With r2SCAN+rVV10, we obtain for the band of the bend of OH bonded to two Al and Hf (the lower in wavenumber of 2 such; one mode per cell) at the reacting site after the step O-H* + HfI4 → O-HfI3* + HI on hydroxylated α-Al2O3(0001) with a bridging OH density of 15.3 nm⁻² (simulation cell of 1.4 nm²) (remark: not checked against measurements; the product may have lower forms) an out-of-plane IR intensity per cell of 71 km/mol.